Within PBEsol, a (001) thin film of FeZr2Sc (thickness t ≈ 8 Å (ordered-cell indices), Co substitution at the outermost Fe sites) is found to have a vacuum work function of 3.83 eV.
Within PET-OMat-S (machine-learned potential), a neutral Br vacancy in Cs2CuAuCl2Br4 (space group I4/mmm) (30-atom cell, from the pure elements) is found to have a defect formation enthalpy ΔH_f of 1.07 eV.
ZrHf2Ba3O9 (space group P-3m1, trigonal) was studied in PBE0, where its calculated largest energy gap near the Fermi level equals 5.760 eV and its calculated energy of the lowest unoccupied state relative to the highest occupied state equals 5.760 eV.
The (100) surface of alpha-V2O5 (space group Pmmn) (5.3 Å film) was studied in r2SCAN+D3(BJ), where its specific surface energy equals 0.49 J/m^2.
Within PBE0, Mn substituting for Ni in 2H-BaNiO3 (space group P63/mmc) (1 in 12) is found to have a calculated largest energy gap near the Fermi level of 4.049 eV, a calculated energy of the lowest unoccupied state relative to the highest occupied state of 4.049 eV, a total magnetic moment per cell of 3 μ_B and a maximum local spin moment of 2.686 μ_B.
Within r2SCAN, the ZnAg3Y4(110) surface (space group P4/mmm, tetragonal) (5.0 Å thick film) (remark: doubtful) is found to have a DOS near E_F (about ±0.2 eV) of 1.014 states/eV per atom.
Within PBEsol, the Cu2CeMg(10-10) surface (space group P63/mmc, hexagonal) (3.9 Å thick film) is found to have a mean nearest-neighbour distance of 2.535 Å, a film thickness (nucleus to nucleus) of 2.937 Å and a minimum atomic pair distance r_min of 2.408 Å.
Within TM, a Pt atom occupying a Pd lattice site in Cu4PdTa (space group F-43m, cubic) (1 out of 4) (remark: doubtful: the cell isn't fully relaxed) is found to have a substitution energy E_sub of -0.51 eV.